Calculated properties

According to MACE-MPA-0 (machine-learned potential), CdPb$_{2}$S$_{2}$Se [#44] (remark: without LO-TO splitting) has a highest phonon wavenumber at q = 0 (without LO–TO splitting) of 211 cm^-1.